Li2Mo3S4 (space group #1) by r2SCAN -> bulk modulus K 74 GPa
MgGa2GeN4 (space group #121) by a photovoltaic cell's simulation (drift-diffusion, with HSE06's gap and AMSET on r2SCAN's bands) -> power conversion efficiency under 520 nm laser illumination 0.00 %
Fe6Si2B (space group #189), (10-11)-oriented surface by r2SCAN -> electron work function 4.14 eV
K2NaAs (space group #194) by r2SCAN+rVV10 -> net spin moment 0.00 μB/atom
Li4TiS4 (space group #121) by r2SCAN -> formation energy -1.50 eV per atom
CaAl12O19 (space group P63/mmc) by derived from r2SCAN and from diffusion Monte Carlo on cohesion (with LDA's fixed nodes) -> DMC atomization energy per unit volume 0.703 eV/Å³
Sr3Ti6Ta2O21 (space group P63/mcm) by r2SCAN+U -> calculated E_g 0.00 eV
hexagonal magnesium boronitride by diffusion Monte Carlo on cohesion (with LDA's fixed nodes) -> DMC cohesive energy 4.66 eV per atom
Ir3Te8 (space group R-3) by r2SCAN+rVV10 -> ρ 9.85 g/cc, decomposition energy ΔE_d (compound minus competing phases) 1 meV atom⁻¹, energy of cohesion 4.19 eV per atom, density of states at the Fermi level 0.31 per eV per atom
MgCoO2 (space group #11) by r2SCAN+U -> maximum local magnetic moment 2.61 Bohr magnetons, saturation magnetic polarisation J_s 0.00 T, energy by which FM order is favored over the best competing order -26 meV per magnetic atom
Al3BN4 (space group #8), (10-1)-oriented surface by r2SCAN -> surface energy 2.03 J m⁻²
CuC2H3PO3·H2O (space group P21/c) by derived from the RPA on the spins' coupling (on r2SCAN+U's orbitals) (remark: too small to rank the orders) -> RPA stabilisation of the most favourable antiparallel state with respect to the ferromagnet 0.3 meV per magnetic atom
Er2S3 (space group Pnma) by HSE06 -> ρ 6.87 g/cc, decomposition energy ΔE_d (compound minus competing phases) 31 meV atom⁻¹; vs lab value: Er2S3 (monoclinic, P21/m): density = 6.21 g/cm³
Pb7SnTe8 (space group #225) by r2SCAN+rVV10 -> formation energy -0.46 eV per atom
Fe11Ga13O32 (space group #2) by r2SCAN+U -> ρ 5.74 g/cc, decomposition energy ΔE_d (compound minus competing phases) 16 meV atom⁻¹
CuP2 (space group P21/c) by r2SCAN -> bulk modulus K 99 GPa